First-principles data

reaction Ru(CH2CHCH2)2(cod)* → Ru(CH2CHCH2)(CH2CCH2)(cod)* + H* on Ru(0001) precovered with 1.9 CH2CHCH2 per nm², 1.59 nm² cell, cod: 1,5-cyclooctadiene
functional: optB88-vdW//rev-vdW-DF2
remark: the same calculation in rev-vdW-DF2 missed its lab check on clean surfaces' barriers; it binds differently on the clean surface
energy of the transition state less that on the clean surface, both relative to the gas: 0.41 eV

CoO₂Pt (space group #166), delafossite structure, in shear on (0001) along [01-10], other stresses relaxed
functional: r2SCAN
volume change (at 38.5% shear strain): -1.9 %
volume change (at 42% shear strain): 0.2 %

CW (space group #187), bound N–vacancy pair, with the vacancy on the C site,, N next to 6 W and 2 C
functional: RPBE on rescaled r2SCAN geometries
remark: not checked against measurements
binding energy of interstitial N to the vacancy (positive if they attract, without zero-point energy): 7.07 eV
binding energy of interstitial N to the vacancy (positive if they attract, with zero-point energy from r2SCAN): 7.13 eV

amorphous InGaZnO_x (In/Ga/Zn molar ratio 1/3/6), O atom (neighbours Ga at 1.84 Å (which has 4 O), Zn at 1.91 Å (4 O), Zn at 1.96 Å (4 O); 3.57 Å from the defect) at an O vacancy holding one H (charge -1; as H on metal; the missing O was bonded to 2 Ga and 1 Zn; nearest metals Ga at 1.7 Å, Zn at 1.9 Å, Ga at 2.5 Å, Zn at 3.2 Å and Ga at 3.3 Å)
functional: HSE06 on r2SCAN geometries
remark: such values missed their lab check; a learned potential made the glass; it may ionize in a larger cell; metals trap two of the electrons, and in HSE06 such forms are almost never as stable as charge +1
quadrupole coupling C_Q of ¹⁷O: 3.34 MHz
field-gradient asymmetry η: 0.21

clean Ir(111), ordered monolayer of the phosphonic acid C18H39O3P (R-PO(OH)2 → RPO3* + H2, R = octadecyl), 3.93 molecules per nm², 1 per cell
functional: BEEF-vdW on rev-vdW-DF2 geometries
remark: this kind of calculation missed its lab check; such changes were mostly too negative
change in work function on coating: -1.50 eV

a 4-atom Sb cluster on β-Si3N4(10-10) with 4.5 NH2 and 4.5 NH per nm², unreacted with the surface
functional: PBEsol
remark: the same calculation in r2SCAN+rVV10 missed its lab check
energy of the heaped or upright form less the flat-lying form: -1.17 eV

ZrO₂ (orthorhombic, Pca21, polar) with 1.56% of the anions replaced by N and 1.56% by F, stress-free, Zr32O62NF cell, uniform polarization reversal with the polar and spacer layers swapping roles
functional: LDA
remark: the same calculation in r2SCAN+rVV10 missed its lab check; real films switch at far lower fields
intrinsic coercive field from the path's steepest slope (forward): 10.7 MV/cm
intrinsic coercive field from the path's steepest slope (backward): 7.9 MV/cm

B₄C (space group #8), Kᵢ center
functional: r2SCAN
remark: this charge state isn't settled; may be far off, from a poor partition
Bader charge of the K atom (defect charge -1): 0.60 e
Bader charge of the K atom (defect charge -2): 0.60 e